When thermal ALD of Ir on Ir(111) using sequential exposures to Ir(acac)(CO)2, O2 and NH3 (doses: 10 Pa for 2 s then 100 Pa for 10 s then 100 Pa for 10 s, with 5 s purges, acac: acetylacetonate) is calculated with a mean-field microkinetic model on rev-vdW-DF2 (worse than guessing on published processes) (remark: this model missed its lab check; the model has no sink for the precursor's carbon, so any that stays limits growth; unlimited, CVD-like growth from an endless supply of gas, with solid C favoured; the outcome rests on a by-product's vapour pressure, which is very unsure), the net growth per cycle of iridium at a deposition temperature of 400 °C is 5.0 atoms/nm². We ran a mean-field microkinetic model on r2SCAN+rVV10//rev-vdW-DF2 (worse than guessing on published processes) on thermal ALD of IrSi on Si-terminated IrSi(011) (axes b < a < c) from Ir(acac)(CO)2, then Si2Cl6, then H2 (doses: 10 Pa for 2 s then 100 Pa for 10 s then 100 Pa for 10 s, with 5 s purges, acac: acetylacetonate) (remark: this model missed its lab check; growth from the precursor alone may be false; the precursor already loosens a ligand as it lands; the model has no sink for the precursor's carbon, so any that stays limits growth; saturation is unsure, as dense layers rebuild the surface; no growth of IrSi, with solid SiO2 favoured; that may be false, as this functional puts deposition too far uphill) and found that its net growth per cycle of iridium at a deposition temperature of 100 °C is 0.00 atoms/nm² and its net growth per cycle of silicon at a deposition temperature of 100 °C is 0.00 atoms/nm².